Calculated properties

tetragonal rutile tin dioxide, (In_{Sn} + N_{O}) complex, C1-symmetric defect with net charge +3
functional: HSE06 at r2SCAN's lattice
average distance between the defect N atom and 2 neighboring O atoms: 1.342 Å